Computed values

At the GW (G0W0@r²SCAN) level, Ca16Sb2Si3Te7 (P1) (start: r²SCAN) shows a theoretical E_g of 1.9 eV.
According to HSE, Bi9Ca4CdO30Sb (P3) has a theoretical E_g of 2.4 eV.
According to HSE, ScRhTe (P63mc) has a theoretical E_g of 0.1 eV.
At the HSE level, Sr3Sb2O (P-62m) (remark: without spin-orbit coupling) shows a theoretical E_g of 0.2 eV.
According to HSE, HfSnS3 (hafnium tin sulfide) (Pnma) has a theoretical E_g of 1.3 eV.
According to HSE, RbNb3O8 (rubidium niobium oxide) (P21/m) has a theoretical E_g of 4.0 eV.
At the HSE level, BrGe16MoSi31Sn15 (P1) shows a theoretical E_g of 0.6 eV.
According to an optimally tuned hybrid with spin-orbit coupling, GaGeH3CO3 (R-3) has a theoretical E_g of 7.0 eV.
At the HSE level, Ag2CCdO4 (Pmma) shows a theoretical E_g of 1.8 eV.
At the HSE level, As3In4P (Pmm2) shows a theoretical E_g of 0.6 eV.
At the HSE level, N11Nd3Si6 (P21/c) (remark: 4f levels left out) shows a theoretical E_g of 3.7 eV.
According to HSE, PdF2 (palladium fluoride) (Pbcn) has a theoretical E_g of 3.4 eV.
According to r²SCAN, Sc2TeSe2 (R-3m) has a theoretical E_g of 1.4 eV.
According to HSE, Sr9Bi2Te6 (strontium bismuth telluride) (P-31m) has a theoretical E_g of 0.9 eV.
At the DD-r²SCANH with spin-orbit coupling level, MgAl2Te4 (magnesium aluminum telluride) (I-4) shows a theoretical E_g of 3.1 eV.
At the HSE level, PdO2 (palladium oxide) (P-3m1) shows a theoretical E_g of 2.4 eV.
At the HSE level, InGa2AlO6 (indium gallium aluminum oxide) (P21/m) shows a theoretical E_g of 4.1 eV.
According to r²SCAN+U+rVV10, MnScReO7 (manganese scandium rhenium oxide) (P-3) has a theoretical E_g of 2.7 eV.
According to HSE, ZrO2 (zirconium oxide) (P21/m) has a theoretical E_g of 5.6 eV. Experimentally, ZrO2 (phase not stated) has a band gap of 5.8 eV.
According to G0W0 with spin-orbit coupling, intermetallic RbSrBi (P4/nmm) has a theoretical E_g of 1.4 eV.
According to HSE, GeH6Li2O6 (P-3) has a theoretical E_g of 6.5 eV.
According to HSE, B2Ba2CaN4 (P21/c) has a theoretical E_g of 3.6 eV.
At the HSE level, CsO6TaTe (P4122) shows a theoretical E_g of 3.7 eV.